clean (0001) surface of ruthenium, reaction Cu(hfac)2 → Cu(hfac)* + hfac* (Cu(hfac)2 = bis(hexafluoroacetylacetonato)copper), A = 1.57 nm² per cell by RPBE//r2SCAN+rVV10 (remark: r2SCAN+rVV10 missed its lab check on barriers; a higher saddle may lie on the way; an unconfirmed saddle; crowded by its periodic images; the adsorbed molecule has a nearly broken bond) => surface reaction barrier starting from the adsorbed state 0.39 eV
amorphous Al2O3 with a surface F density of 7.2 nm⁻², MoCl5 adsorbed on a full inhibitor layer of aniline (bound by aniline → aniline*; 0.9 per nm²), A = 1.11 nm² per cell by transition-state theory on optB88-vdW//r2SCAN+rVV10 (remark: not checked against measurements; one patch of a glass that a learned potential made; the slab has a lower form; with estimated vibrations) => E_a(molecular desorption, 400 °C) in the Arrhenius rate law 0.99 eV, log10 of the molecular desorption rate constant in s⁻¹ at 250 °C 9.1, log10 of the molecular desorption rate constant in s⁻¹ at 400 °C 11.2, log10 of the molecular desorption rate constant in s⁻¹ at 550 °C 12.6